WMoN2 (P3m1)
functional: HSE06
computed E_g: 0.00 eV

Y3C2 (P-3m1)
functional: r2SCAN+SOC
computed E_g: 0.00 eV